First-principles data

## non-defective Si-O bond near the SiO₂-on-GaN interface (polar faces), 1.3 Å into the amorphous SiO2 from interface 1, the Ga face, (0001), of GaN against SiO2, total charge 0, reaction: Si-O + NH3 → Si-NH2 + H-O
r2SCAN+rVV10 results
remark: one path at one site in one model; not checked against measurements
initial-state energy on the reaction path, measured from the bare neutral site and isolated NH₃: -1.84 eV
energy of the transition state with respect to the neutral site plus free NH₃: 1.52 eV
E_FS − E(site⁰) − E(NH₃, gas): -1.47 eV